According to DFT-r2SCAN, BaAg2Al6 (P4/mmm) has a volume per atom of 20.5 Å³ per atom.
According to r²SCAN+rVV10 shifted to the HSE06 gap, C₇H₈Br₂ (P-1, no. 2) has a n (λ = 589 nm, E at 48° to c) of 1.81, a refractive index at 589 nm for light polarized at 33° to b of 1.83 and a n (λ = 589 nm, E at 43° to c) of 2.66.